Ta2CrMn3 in R-3m, spins parallel
functional: PBEsol
magnetization M: 0.43 μ_B/atom